DFT results

formula & symmetry & system & theory & remark & result \\
\hline
amorphous In-Ga oxide (In:Ga = 1:2) & - & O atom (bonded to 2 In and 1 Ga; 2.61 Å from the defect) at an O vacancy holding one H (charge +1; as H on metal; the missing O was bonded to 2 Ga; nearest metals Ga at 1.8 Å, Ga at 2.0 Å, Ga at 2.7 Å, In at 3.3 Å and In at 3.6 Å) & HSE06 on r2SCAN geometries & such values missed their lab check; a learned potential made the glass & quadrupole coupling C_Q of ¹⁷O 5.87 MHz \\
polar orthorhombic (Pca21) HfO2 with Gd on 12.5% of the cation sites and F on 6.25% of the anion sites & - & stress-free, one quasi-random Hf28Gd4O60F4 cell, single domain, axis 1 the long one and 3 along the polarization as counted from fluorite & r2SCAN+rVV10 & not checked against measurements & piezoelectric constant d33 -2.3 pm/V; piezoelectric constant d31 -1.4 pm/V; piezoelectric constant d32 -1.6 pm/V; piezoelectric constant d15 -1.6 pm/V; piezoelectric constant d24 7.6 pm/V; piezoelectric constant d33,f of a clamped film (along c) -3.31 pm/V \\
Si_W in a-W50Si20N30 & - & averaged over sites & r2SCAN & a learned potential made the glass & Bader charge of Si 1.45 e; Bader volume of Si 9.3 Å³; magnetic moment of Si 0 μB; distance from Si to its nearest atom 1.79 Å \\
tungsten carbide & P-6m2, No. 187 & freestanding (0001) thin film (t = 1.28 nm), 9 atomic planes, W termination on each side, ordered H adsorption on the top surface at 6.8 atoms nm⁻², [11-20] transport at 300 K & RPBE on rescaled r2SCAN geometries & not checked against measurements & ballistic conductance per width (Fermi level shifted by -0.2 eV) 6.55 G₀/nm; ballistic conductance per width (Fermi level shifted by -0.1 eV) 6.43 G₀/nm; ballistic conductance per width (Fermi level shifted by +0.1 eV) 6.83 G₀/nm; ballistic conductance per width (Fermi level shifted by +0.2 eV) 7.14 G₀/nm \\
R3m-phase InGaZnO4 doped on the Zn site at Sn/(Sn + Zn) = 25 at.% (3.1×10²¹ Sn atoms/cm³) & - & non-SOC calculation, crystal with distinct Ga and Zn layers, ordered array of charge-neutral dopants, local symmetry Cs, undoped lattice constants from r2SCAN & r2SCAN & not checked against measurements; the host is distorted throughout the cell; another form is close in energy, and other methods may prefer it & calculated mean energy of the Sn s level in the gap (above the valence band edge) 2.47 eV; calculated bottom of the Sn s level in the gap (above the valence band edge) 2.01 eV; calculated top of the Sn s level in the gap (above the valence band edge) 2.69 eV; filling of the Sn s level in the gap 100 %; share on Sn of the Sn s level in the gap 30 % \\
reaction Sc(Me-amd)3(g) + SiH4(g) → ScSi(s) + 3 C2H2(g) + 6 HCN(g) + 19/2 H2(g) & - & Me-amd: N,N'-dimethylacetamidinate & r2SCAN+rVV10//rev-vdW-DF2 & this method missed its lab check, putting depositions too far uphill & electronic reaction energy 22.70 eV; reaction free energy with each gas at 1 bar (200 °C) 9.36 eV; reaction free energy with each gas at 1 bar (300 °C) 7.08 eV; reaction free energy with each gas at 1 bar (400 °C) 4.78 eV \\
tungsten disilicide & I4/mmm, No. 139 & C11b crystal, stretched in the [111] direction, cell otherwise free to relax & r2SCAN & past the first instability in r2SCAN & shortest Si-Si distance (among the unstrained crystal's neighbours, at the highest stress) 2.59 Å; longest Si-Si distance (among the unstrained crystal's neighbours, at the highest stress) 3.08 Å; shortest W-Si distance (among the unstrained crystal's neighbours, at the highest stress) 2.56 Å; longest W-Si distance (among the unstrained crystal's neighbours, at the highest stress) 3.02 Å \\
extra Co atom in organosilicate glass (SiCOH) with CH2 as a quarter of its bridges & - & charge -1 e, most stable site in each amorphous cell, cell-averaged & r2SCAN & the glass is a bond-switching model & Bader charge of Co 0.43 e; net spin moment 2 μB \\
α-quartz GeO2 & P3121 & N on O's site next to Y on Ge's site, charge +1, spin 1/2, about C1 symmetry, nucleus: O with 2 Ge at 1.75 Å, 2.81 Å from the atom with the most spin & DD-PBE0 on HSE06 geometries & a lower, rearranged state exists & isotropic ¹⁷O hyperfine coupling a -2.51 MHz; axial ¹⁷O hyperfine coupling b (A∥ = a + 2b) -2.45 MHz; quadrupole coupling eQVzz/h of ¹⁷O -9.15 MHz; net spin on the atom (in its Voronoi cell) 0.012 electrons \\
initially clean InP(110) after adsorption of 10.9 H atoms per nm² & - & 1.47 nm² supercell & r2SCAN+rVV10 & a rebuilt layer, which a real surface needn't reach; from a provisional projection & mean ICOHP of the intact back bonds to In before the modification (lifted surface P bonded to 3 H of the added atoms) -5.07 eV; mean ICOHP of the intact back bonds to In after the modification (lifted surface P bonded to 3 H of the added atoms) -3.21 eV \\
zirconium disilicide & Cmcm, No. 63 & copper diffusion by exchange with a vacancy, Si-site substitution with a V_Si partner, c < a < b setting & r2SCAN & - & Bader charge of Cu (in the lowest state) -0.83 e; magnetic moment of Cu (in the lowest state) 0 μB; relaxation volume (in the lowest state) -4.7 Å³; shortest Cu-Si distance (in the lowest state) 2.28 Å; shortest Cu-Zr distance (in the lowest state) 2.74 Å \\
the aqueous conversion of [VO(C2HO4)(C2H2O4)(OH)(H2O)2]⁺ (distorted octahedral, singlet, ligand bound by 2 carboxyl O, protonated at carboxyl O ×3) to [VO(C2HO4)(C2H2O4)(OH)(H2O)]⁺ (octahedral, singlet, ligand bound by 3 carboxyl O, protonated at carboxyl O ×3) & - & balanced by liquid water; ligand, in any protonation state: oxalate & r2SCAN-D4/SMD//B3LYP-D4 with no outer waters & not checked against measurements & standard Gibbs energy change at 25 °C 1.3 kJ/mol \\
manganese at the coincidence-lattice interface between the (110) face of Mo and the (0001) face of Ru & - & interfacial solute density of one atom per 1.05 nm², 15:16 surface cells in coincidence at 24.7°, ruthenium layer strained by 3% and 0.9% & PBEsol & the same calculation in r2SCAN missed its lab check; an idealized interface, with no sites tried inside the Ru & Rice-Wang change in the work of separation per solute atom (negative if embrittling) (solute on the Mo fracture surface) -0.02 eV \\
amorphous In-Zn oxide (In:Zn = 1:5) & - & O atom (neighbours Zn at 1.91 Å (which has 3 O), Zn at 2.07 Å (4 O), Zn at 2.14 Å (4 O), In at 2.14 Å (5 O); 2.35 Å from the defect) at an O vacancy (charge +2; the missing O was bonded to 1 In and 3 Zn; nearest metals Zn at 1.7 Å, Zn at 1.9 Å, Zn at 2.5 Å, In at 2.7 Å and Zn at 3.3 Å), 1 eV broadening, energy scale calibrated to ZnO's measured peak & r2SCAN with half a core hole & such values missed their lab check; a learned potential made the glass; includes a lasting rearrangement of the glass & onset of the O K-edge absorption (where the cross-section reaches 0.25 Mb) 531.59 eV; centroid of the O K-edge absorption (over 528 to 548 eV) 538.39 eV; peak energy of the O K-edge absorption (1st of 3 peaks) 533.5 eV; peak energy of the O K-edge absorption (2nd of 3 peaks) 535.1 eV; peak energy of the O K-edge absorption (3rd of 3 peaks) 543.8 eV \\
the reaction Rh(CH2CHCH2)(CO)2* → Rh(CH2CHCH2)(CO)* + CO* on Rh(111) precovered with 9.9 H per nm² & - & 1.01 nm² cell & optB88-vdW//rev-vdW-DF2 & the same calculation in rev-vdW-DF2 missed its lab check on clean surfaces' barriers & activation barrier from the adsorbed reactant 0.21 eV; energy of the transition state relative to the gas-phase reactant -2.82 eV; energy of the transition state less that on the clean surface, both relative to the gas 0.17 eV \\
α-cristobalite SiO2(101) with 4.9 single silanols per nm² & - & band of the torsion of OH bonded to Si (one mode per cell) at the reacting site before the step Hf-O-H* + AlMe3 → Hf-O-AlMe2* + CH4 (earlier: HfCl4 binds at O-H and loses Cl as HCl, then H2O replaces the grafted group's Cl with OH, releasing HCl (three times)), 1.6 nm² cell & rev-vdW-DF2 & not checked against measurements & infrared intensity (per cell, field normal to the surface) 21 km/mol \\